Simulation summary

Formula, Case, Method, Remark, Principal ¹³⁹La hyperfine value (smallest in size) [MHz], Principal ¹³⁹La hyperfine value (middle in size) [MHz], Principal ¹³⁹La hyperfine value (largest in size) [MHz]
hexagonal La2O3, "Mn dopant on a La site, charge +1, spin 3/2, about Cs symmetry, nucleus: La with 7 O at 2.36 to 2.70 Å, 3.95 Å from the atom with the most spin, mean of 2 alike", HSE06 hybrid DFT, hardly checked against measurements for such a metal; this charge is never the stable one; the isotropic part lacks core polarization, 0.04, -0.21, -1.44